| formula | space group | case | theory | workfunction [eV] |
|---|---|---|---|---|
| Zr2Ti2BiSb(100) | I4mm | 7.9 Å thick film | DFT-LDA | 3.66 |